Simulation summary

We ran r²SCAN+rVV10 on CsHg2Cl5 (space group C2/m) and found that its formation enthalpy is -1.26 eV atom⁻¹.